Computed values

| Crystal | Symmetry | Method | Result |
|---|---|---|---|
| BiCd2O6Pa | R3 | r2SCAN meta-GGA | computed minimum direct band gap 2.81 eV; computed band gap with SOC 2.53 eV |
| C12H12Cl4N2Pd | P-1 | r2SCAN+rVV10 shifted to the HSE06 gap | computed absorption onset relative to the band gap 0.06 eV; threshold energy for direct absorption of 10 per micrometer 2.63 eV; coefficient of direct absorption for 589 nm light 0.00 per μm; η_max of an ideal 0.5 μm thick solar cell (direct transitions only) 14.0 % |
| CsO8V2W | P-3m1 | r2SCAN+U | imaginary part of the interband dielectric function at 3 eV 0.31; imaginary part of the interband dielectric function at 5 eV 3.5 |
| Y4SnSbN | Cmcm | r2SCAN+rVV10 | size of the spin moment per yttrium atom with spin-orbit interaction included 0.13 μB; total spin mag. moment incl. SO coupling 1.55 μB per formula unit |
| CoSnY3 | P21/m | r2SCAN meta-GGA | total DOS at the Fermi energy calculated with SOC 0.45 per eV per atom |
| In4PdPt3Sr2 | P-4m2 | r2SCAN meta-GGA | per-atom electron population of the occupied In(5p) states 2.2; centre of gravity of the occupied In 5p states with respect to the Fermi energy -2.91 eV |
| BaBi2O5 | Cmcm | HSE06 hybrid DFT | computed band gap with SOC 0.00 eV |
| C4H2CdN2O2 | C2/c | r2SCAN+rVV10 | per-atom electron population of the occupied N(2p) states 3.5; nitrogen 2p band centre (filled states only, valence band top at zero) -5.02 eV; per-atom electron population of the occupied H(1s) states 0.6; hydrogen 1s band centre (filled states only, valence band top at zero) -6.45 eV |
| α-Li2O5Te2 | - | r2SCAN+rVV10 shifted to the HSE06 gap | zero-frequency electronic refractive index 1.98; high-frequency relative permittivity 3.93; refractive index at a wavelength of 589 nm 2.04; birefringence in the long-wavelength limit 0.179; birefringence at 589 nm 0.205; Abbe number 26 |
| CKO5Pu | P63/mmc | r2SCAN+U | per-atom electron population of the occupied K(3p) states 6.0; potassium 3p band centre (filled states only, valence band top at zero) -12.26 eV; per-atom electron population of the occupied Pu(6d) states 1.4; plutonium 6d band centre (filled states only, valence band top at zero) -3.93 eV; per-atom electron population of the occupied Pu(5f) states 5.1; plutonium 5f band centre (filled states only, valence band top at zero) -0.98 eV |
| B2Ru5Sc2V | P4/mbm | r2SCAN meta-GGA | worst-axis resistivity scaling figure of merit ρ0 × λ 23.0 ×10⁻¹⁶ Ω m² |
| Au5SnGe | P4/mmm | r2SCAN meta-GGA | Bader partial charge averaged over Au sites -0.27 e; Bader partial charge averaged over Sn sites 0.80 e; Bader partial charge averaged over Ge sites 0.57 e |
| Ca3Ni4Si4 | I-43m | r2SCAN meta-GGA | principal component of the electric field gradient at the calcium site -6.03 ×10²¹ V/m²; (Vxx − Vyy)/Vzz at the Ca site 0.00; magnitude of CQ(Ca) 5.95 MHz; maximum calcium nuclear quadrupole resonance (NQR) frequency 1.28 MHz; principal component of the electric field gradient at the nickel site -0.14 ×10²¹ V/m²; (Vxx − Vyy)/Vzz at the Ni site 0.00 |
| CsBiMgTe3 | P21/m | r2SCAN+rVV10 | per-atom electron population of the occupied Cs(5p) states 6.0; cesium 5p band centre (filled states only, valence band top at zero) -8.29 eV; per-atom electron population of the occupied Bi(6s) states 2.0; bismuth 6s band centre (filled states only, valence band top at zero) -10.20 eV; per-atom electron population of the occupied Bi(6p) states 2.5; per-atom electron population of the occupied Te(5s) states 1.9 |
| PrZn5 | P6/mmm | r2SCAN meta-GGA | shear elastic modulus 42.6 GPa; Young's modulus E 110 GPa; Poisson's coefficient ν 0.29; ρ_calc 7.43 g/cm3; bulk modulus (K) 85.6 GPa; elastic anisotropy (universal index) 1.0 |
| Ag2Ni2F7 | Fd-3m | r2SCAN+U | magnetization 0.26 T; electron spin polarisation at εF -99 % |